PBEsol+DMFT run on Sc3Fe2RuSi3 (space group Amm2) finished: computed band-gap energy = 0.00 eV